DFT results

free-standing rutile (P42/mnm) SnO$_2$(101) slab with 6 cation layers, under +2% biaxial strain, clean surfaces by r2SCAN on r2SCAN+rVV10 geometries (remark: not checked against measurements) → surface energy (mean of both faces, relative to the equally strained crystal) 1.76 J/m2, energy relative to the bulk rutile (P42/mnm) phase without strain 539.2 meV per cation, energy of the equally strained crystal that it was cut from relative to the bulk rutile (P42/mnm) phase without strain 20.8 meV per cation, magnitude of the difference between its faces' vacuum levels 0.00 eV
amorphous In2O3, In atom (bonded to 6 O; 3.75 Å from the defect) at interstitial H (charge +1; as a hydroxyl; nearest metals In at 2.6 Å, In at 2.6 Å, In at 2.7 Å, In at 3.1 Å and In at 3.3 Å) by r2SCAN (remark: such values missed their lab check, which had only other elements; a learned potential made the glass) → quadrupole coupling C_Q of ¹¹⁵In -237 MHz, field-gradient asymmetry η 0.71
gas-phase dissociation MoO2Cl2(NHMe2) → MoO2Cl2 + HNMe2 by ωB97M-V//ωB97X-D3(BJ) (remark: not checked against measurements) → bond dissociation energy at 0 K 0.94 eV
bare Cu(111), reaction [C4H9S]* + MoCl5 → Cl* + [C4H9S]MoCl4 at a full inhibitor layer of butanethiol (bound by BuSH → C4H9S* + ½ H2; 6.1 per nm²), 1.48 nm² cell by rev-vdW-DF2//r2SCAN+rVV10 (remark: not checked against measurements; the separated products may be too high) → reaction energy (from the separated reactants to the separated products) 0.20 eV
a free-standing (100) film of 3 cation layers cut from monoclinic (P21/c) HfO2, bare by r2SCAN+rVV10 (remark: not checked against measurements; it may have no barrier to the lower form; only metastable; the k-mesh can miss a band edge) → ionisation energy (face with the higher vacuum level) 6.81 eV, ionisation energy (face with the lower vacuum level) 5.67 eV, electron affinity (face with the higher vacuum level) 3.69 eV, electron affinity (face with the lower vacuum level) 2.55 eV, calculated band gap (counting any surface states) 3.12 eV
beta-Si$_3$N$_4$, Sb dopant on a N site, charge +1, spin 1/2, on the N site with 3 Si at a mean 1.74 Å, about Cs symmetry, nucleus: N with 3 Si at 1.75 to 1.76 Å, 2.69 Å from the atom with the most spin, mean of 2 alike by HSE06 (remark: this charge is never the stable one) → net p spin on the atom (in its PAW sphere) 0.080 electrons
methylated a-SiO$_2$ slab modeling SiOCH, bearing 2.8 Si-CH$_3$ groups and 1.4 OH groups per nm², reaction O-H* + Ru(EtCp)2 → O-Ru(EtCp)* + EtCpH (Ru(EtCp)2 = bis(ethylcyclopentadienyl)ruthenium) at a full inhibitor layer of acetic acid (bound by AcOH + OH* → C2H3O2* + H2O; 0.7 per nm²), cell footprint 1.45 nm² by rev-vdW-DF2//r2SCAN+rVV10 (remark: not checked against measurements; one patch of a glass that a learned potential made; the slab may have a lower form) → transition-state energy (relative to the separated reactants) 1.74 eV, activation barrier (from the adsorbed state) 2.36 eV, shift of the transition-state energy by the inhibitor (inhibited less uninhibited surface, each at its best site) 0.54 eV, reaction energy (from the separated reactants to the adsorbed products) 1.00 eV, reaction energy (from the separated reactants to the separated products) 2.48 eV
gaseous NbO(NH2)3⁺, doublet, cation of: triamidooxoniobium by ωB97X-D3(BJ) → largest N-Nb-O angle 111 degrees
dissociative electron attachment to gas-phase H$_3$PO$_3$ yielding PO(OH)$_2$⁻ + H, parent molecule: phosphonic acid by PBE0-D3(BJ)//ωB97X-D3(BJ) (remark: not checked against measurements) → thermochemical threshold energy at 0 K 1.54 eV
RuAl (space group Pm-3m), in tension along [221], other stresses relaxed by r2SCAN (remark: run without spin, though a magnetic state lies lower at the highest stress; past the first instability in r2SCAN) → volume change (at 15% tensile strain) 7.3 %, volume change (at 17.5% tensile strain) 8.3 %, volume change (at 20% tensile strain) 9.3 %, volume change (at 22.5% tensile strain) 10.2 %
amorphous Ga$_2$O$_3$, Ga atom (with a share of the trapped electrons; neighbours O at 1.93, 1.93 and 1.94 Å; nearest metal Ga at 2.46 Å; 1.14 Å from the defect) at an O vacancy (charge 0; the missing O was bonded to 3 Ga; nearest metals Ga at 1.1 Å, Ga at 1.7 Å, Ga at 2.6 Å, Ga at 3.1 Å and Ga at 3.5 Å) by r2SCAN ΔSCF (remark: not checked against measurements; a learned potential made the glass) → core-level Ga 2p binding-energy shift (relative to its element's mean in the defect-free film) 0.03 eV
hydroxylated α-Al$_2$O$_3$(0001) surface with 15.3 bridging OH groups per nm², Al atom (in CH3AlCl; bonded to C and Cl, and to 3 O of the surface) of the adsorbed product of the step O-H* + AlMe2Cl → O-AlMeCl* + CH4, adsorbed at an areal density of 0.73/nm² by PBEsol ΔSCF on r2SCAN+rVV10 geometries (remark: not checked against measurements; the product may have lower forms) → core-level Al 2p3/2 binding-energy shift (relative to Al bonded to 2 C and Cl in gaseous AlMe2Cl) -2.75 eV
aqueous [ReO3(OH)(H2O)], distorted trigonal bipyramidal, singlet by ωB97M-V/SMD//B3LYP-D4 with no outer waters → lowest Wiberg bond order from Re to oxo 1.51, highest Wiberg bond order from Re to oxo 1.60, Wiberg bond order from Re to hydroxide 0.75, Wiberg bond order from Re to water 0.16
low-density amorphous structure of InGaZnO$_4$ at 4.75 grams per cubic centimetre, In atom (neighbours O at 2.06, 2.14, 2.14, 2.17 and 2.26 Å; nearest metal Zn at 3.20 Å; 5.04 Å from the defect) at an O vacancy (charge +1; the missing O was bonded to 1 In, 1 Ga and 1 Zn; nearest metals In at 1.7 Å, Zn at 1.9 Å, Ga at 2.7 Å, Zn at 2.9 Å and Zn at 3.6 Å) by LAK on r2SCAN geometries (remark: a learned potential made the glass; this form is never the stable one in HSE06) → net s spin on the atom (in its PAW sphere) 0.005 electrons, net p spin on the atom (in its PAW sphere) 0.003 electrons, net d spin on the atom (in its PAW sphere) 0.001 electrons
elementary step NH$_3$* → NH$_2$* + H* on Br-covered Mo(110) with 3.6 preadsorbed Br atoms per nm², 1.12 nm² of surface per periodic cell by optB88-vdW//rev-vdW-DF2 (remark: not checked against measurements) → reaction energy (each species adsorbed separately) -0.77 eV
HNMe2 adsorbed on Si(100)-(2×1), with one NH2 and one H on each dimer, and every NH2 on the same side of the row, intact molecule, surface coverage 0.85 nm^-2 by rev-vdW-DF2//r2SCAN+rVV10 (remark: not checked against measurements) → adsorption energy (negative if bound) -0.50 eV